crystal, functional, remark, result
glassy Si0.83Sr0.17O0.452N0.918, r²SCAN+rVV10, a learned potential made the glass, electronic dielectric constant 3.44; static dielectric constant 8.95
non-crystalline Zr54Nb46, r²SCAN, a learned potential made the glass; some cells are partly ordered, harmonic heat capacity (500 K) 0.267 J/(g K); harmonic heat capacity (600 K) 0.268 J/(g K)
glassy 54SiO2·46GeO2, r²SCAN, a learned potential made the glass, static dielectric constant 4.424
non-crystalline W56Cu39P5, r²SCAN, a learned potential made the glass; some cells are partly ordered; this method failed its lab check, total thermal conductivity (100 K) 2.03 W/(m K); total thermal conductivity (150 K) 2.87 W/(m K); total thermal conductivity (200 K) 3.67 W/(m K); total thermal conductivity (250 K) 4.46 W/(m K); total thermal conductivity (400 K) 6.81 W/(m K); total thermal conductivity (500 K) 8.37 W/(m K)